First-principles data

Compound; Symmetry; Functional; Computed bandgap energy [eV]
NbZrSnSe6; R3; r²SCAN; 0.00